Simulation summary

PBE run on Ga2Al2GeO8 (space group #12) finished: volume per atom = 10.9 Å³ per atom
rSCAN run on HfGeO4 (space group C2/m) (remark: doubtful: it includes the strain energy of another functional's geometry) finished: ΔEf = -2.79 eV per atom
HSEsol run on CsCu2Cl3 (space group Cmcm), on the lattice of CsCu2Br3 finished: calculated bandgap = 3.49 eV
PBE run on cobalt nickel silicide CoNiSi4 (space group #166) finished: lattice constant a = 3.803 Å, cell length c = 37.41 Å, mass density = 4.889 g/cc, mean distance to the closest neighbouring atom = 2.301 Å, min. Co–1NN distance = 2.266 Å, d_max from Co to its first coordination shell = 2.342 Å